Computed values

UCr<sub>6</sub>P<sub>4</sub>(11-20) (No. 187), P termination above 2 Cr / DFT-r2SCAN / surface energy per unit area 1.84 J m⁻²